Computed values

- Ta on Ni's site in amorphous Ni50Ta50, mean over sites: RPBE on r2SCAN geometries (remark: not checked against measurements; a learned potential made the glass; some hops end in hardly any well; only 1 site gave a value; sites were chosen for an easy hop of the host's atom) E_m into a neighbouring V_Ni 2.74 eV
- Zn-for-Ni substitution in amorphous Ni₅₅W₄₅, averaged over sites: r2SCAN (remark: not checked against measurements; a learned potential made the glass; some hops end in hardly any well; only 1 site gave a value; sites were chosen for an easy hop of the host's atom) E_m into a neighbouring V_Ni 1.67 eV